Calculated properties

compound; symmetry; system; theory; result
MgBeZn2Te4 (11-20) surface; P3m1; d_slab = 6.4 Å; HSE; ionization potential 6.05 eV
Sc4Rh2CoPd (10-10) surface; R-3m; d_slab = 6.5 Å; DFT-LDA; density of states within about 0.2 eV of the Fermi level 0.694 states/eV per atom
In7P2Sb5; P1; point defect Ge(Sb) (site 5 of 5), substituted fraction x = 1/10; GGA-PBEsol; substitution energy 0.60 eV
Ti2Ni3 (001) surface; Cmcm; d_slab = 6.4 Å; r²SCAN; work function 4.24 eV
ScInS3; P2_1/m; free-standing 2D crystal, 2 monolayers; rVV10; cleavage energy 0.34 J/m2
Ti6Rh8NiPd; I4/mmm; -; r²SCAN; calculated band gap 0.00 eV
Ni6Cu3Sn2Sb (10-10) surface; P-3m1; d_slab = 3.6 Å; optPBE-vdW; work function 4.52 eV
ordered Sc1.5Al0.5N; P6_3/mmc; point defect O(N), substituted fraction x = 1/16; r²SCAN; density of states within about 0.4 eV of the Fermi level 0.324 states/eV per atom